We ran r2SCAN on a (11$\bar{2}$0) slab of Al$_{5}$C$_{3}$N (P6$_{3}$mc, No. 186) (Al$_{5}$C$_{3}$N termination above Al$_{5}$C$_{3}$N, from the bulk band edges) and found that its ionisation energy is 4.38 eV.